Calculated properties

[DFT-r2SCAN] EuHgSn (space group P63mc): density of states at the Fermi energy including spin-orbit interaction = 0.18 per eV per atom
[DFT-r2SCAN] ZrPdSn (space group F-43m): E_hull = 0.0 meV atom⁻¹, atomisation energy per atom = 5.21 eV per atom, mass density = 8.18 g cm⁻³, DFT+SOC formation energy = -0.863 eV per atom; vs measured: density 8.32 g/cm³ (AgAsMg type, powder, X-ray density)
[DFT-r2SCAN] AlMg₁₄Ca (space group Amm2, orthorhombic): bare Drude plasma energy = 4.85 eV, minimum principal-axis bare plasma energy ħω_p,min = 4.29 eV, energy of the lowest plasmon mode = 11.01 eV, −ε′/ε″ (633 nm) = 2.7, solar absorptivity of the opaque material = 12 %, VLT (10 nm film) = 26 %
[r2SCAN+U shifted to the HSE06 gap] NiCdNa₂F₆ (space group P2₁/c, monoclinic): photon energy hν at the 1 per micron onset of direct absorption = 6.40 eV, computed onset–gap separation (E_onset − E_gap) = 1.11 eV, photon energy hν at the 10 per micron onset of direct absorption = 7.34 eV, linear absorption coefficient (direct transitions, 589 nm) = 0.00 per μm, ideal solar cell efficiency for a 0.5 μm thick absorber with direct absorption only = 0.0 %
[DFT-HSE06] Pt₂BrCl (space group R3m, rhombohedral): computed E_g^dir = 1.66 eV, computed band gap with SOC = 1.52 eV, computed smallest direct gap including spin–orbit coupling (SOC) = 1.68 eV
[DFT-HSE06] Ag₅B₂F₁₂ (space group P1̄, triclinic): computed E_g^dir = 2.23 eV
[DFT-r2SCAN] Cu₂Ca (space group Imma, orthorhombic): modulus of the copper nuclear quadrupole coupling e²Qq/h = 13.3 MHz, maximum copper nuclear quadrupole resonance (NQR) frequency = 6.87 MHz
[DFT-r2SCAN] NbGaF₆ (space group R3̄, rhombohedral): valence-band separation E_v1 − E_v2 = 2.60 eV
[r2SCAN+rVV10] Al₂Ba₂S₅ (space group C2/c, monoclinic): shear elastic modulus = 18.7 GPa, E = 48.6 GPa, transverse contraction ratio = 0.30, mass density = 3.53 g cm⁻³, bulk modulus −V(∂P/∂V) = 39.0 GPa, universal elastic anisotropy (A_U) = 0.99
[r2SCAN+rVV10] Ag2HgBr3Cl (space group Cm): hole effective mass along a direction 12° from [101̄] = 1.0 m_e, m_h* along b = 2.2 m_e, hole effective mass along a direction 29° from [101] = 2.9 m_e
[DFT-HSE06] weberite-type TaDy₃O₇ (space group C222₁, orthorhombic) (remark: 4f levels left out): computed band-gap energy = 5.1 eV
[r2SCAN+rVV10] SnFr₂Cl₄ (space group I4/mmm, tetragonal): electron band mass = 0.35 m_e
[r2SCAN+rVV10] C₃H₁₀Cu₂N₁₄ (space group P1̄, triclinic): H 1s electron count per atom (filled states) = 0.6, occupied H 1s band centre relative to the VBM = -5.91 eV
[DFT-r2SCAN] BiAgF₄ (space group I4₁/amd, tetragonal): shear elastic modulus = 23.1 GPa, E = 63.4 GPa, transverse contraction ratio = 0.37, mass density = 7.18 g cm⁻³, bulk modulus −V(∂P/∂V) = 82.8 GPa, universal elastic anisotropy (A_U) = 0.21
[DFT-r2SCAN] MgPdPt4 (space group P21/m): ħω_p = 4.26 eV, root-mean-square Fermi velocity = 3.15 ×10⁵ m/s, product of electrical resistivity ρ and carrier mean free path λ = 10.0 ×10⁻¹⁶ Ω m², lowest Drude plasma frequency = 3.46 eV, ω_p,max = 5.21 eV, resistivity × MFP along the best axis = 6.98 ×10⁻¹⁶ Ω m²
[DFT-r2SCAN] PtRu₂Mg₃Y₂Gd (space group Amm2, orthorhombic): density of states at the Fermi energy including spin-orbit interaction = 0.30 per eV per atom